Calculated properties

According to spin-polarized r2SCAN+rVV10 on geometries relaxed without spin, a shorted capacitor of tetragonal (P4mm) PbTiO3 (001) between SrO-ended SrRuO3(001) electrodes (17 cation planes thick, ending in TiO2, cubic perovskite SrRuO3 strained to fit the film, abrupt single-domain model, with Zr in place of all the outermost cations at its top interface) (remark: not checked against measurements) has a ΔE (Pup state minus P_down state) of 0.47 J m-2.